the reaction CH2NC* → CH2* + CN* on Al/Rh-terminated RhAl(110) by optB88-vdW//rev-vdW-DF2 (remark: not checked against measurements) => reaction energy E_rxn, non-interacting separate adsorbates -0.05 eV
GeAsSe (Pnna), interstitial Cr by r2SCAN+rVV10 (remark: this charge state isn't settled) => closest chromium–selenium distance, charge state +2 2.58 angstrom, closest chromium–selenium distance, charge state +1 2.54 angstrom, closest chromium–selenium distance, charge state 0 2.53 angstrom, closest chromium–selenium distance, charge state -1 2.53 angstrom, closest chromium–selenium distance, charge state -2 2.47 angstrom, closest chromium–selenium distance, charge state -3 2.42 angstrom
amorphous indium zinc oxide with an atomic In:Zn ratio of 1:2, O atom (neighbours Zn at 1.98 Å (which has 4 O), Zn at 2.02 Å (4 O), Zn at 2.12 Å (4 O), In at 2.15 Å (5 O); 2.67 Å from the defect) at an O vacancy holding two H (charge +1; as two H on metals; the missing O was bonded to 1 In and 3 Zn; nearest metals Zn at 1.7 Å, In at 1.9 Å, Zn at 2.2 Å, Zn at 2.7 Å and In at 3.2 Å) by HSE06 on r2SCAN geometries (remark: a learned potential made the glass; this form is never the stable one in HSE06) => site-projected s spin magnetisation (PAW sphere) 0.002 electrons, p-orbital spin population in the atom's PAW sphere 0.047 electrons
aqueous species Ni(HSO₄)(H₂O)₅⁺, octahedral, triplet, ligand bound by 1 sulfuryl O, protonated at sulfuryl O; ligand, in any protonation state: sulfate by ωB97M-V/SMD//B3LYP-D4 with no outer waters => ε_HOMO -10.680 eV, LUMO energy (may be a diffuse state) 0.387 eV, continuum solvation energy -516.2 kJ mol⁻¹, dipole moment relative to the centre of mass 26.17 D
bare, unpassivated (110) RuAl, surface Ru atom (bonded to 6 Al and 4 Ru, and to 2 C of the adsorbate; 0.2 Å above the adsorbate-free surface's top heavy atom; one of 2 alike) beside intact adsorbed Cr(CO)6, surface coverage 1.00 nm⁻² by r2SCAN ΔSCF on r2SCAN+rVV10 geometries (remark: its lab check passed, but had no case like this; its calibration, in a metal, may not carry over; at best metastable, as a reacted form is lower) => Ru 3d5/2 binding energy (referenced to the Fermi level, calibrated to one measured line) 279.19 eV
the reaction CH3C(C)CH2* + O* → CH3C(C)CH* + OH* on W(110) by RPBE//rev-vdW-DF2 (remark: not checked against measurements) => reaction energy E_rxn, non-interacting separate adsorbates 0.71 eV
gaseous ZnMe(tBu), name: (tert-butyl)(methyl)zinc by ωB97M-V without VV10//ωB97X-D3(BJ) => magnitude of the dipole moment 0.14 D
β-Si3N4(0001) with 6.0 NH2 and 6.0 NH per nm², after replacing 2.0 NH2 per nm² by F, 1.50 nm² cell by r2SCAN+rVV10 => mean net atomic charge (Bader) before modification, surface Si that gains 1 added F neighbors 3.22 e, final-state mean Bader charge of surface silicon bonded to 1 added F 3.26 e, mean d(Si–N) of intact back bonds, pre-modification, surface Si receiving 1 added F 1.723 angstrom, post-modification average Si–N back-bond distance (unbroken bonds) at surface Si sites with 1 added F 1.709 angstrom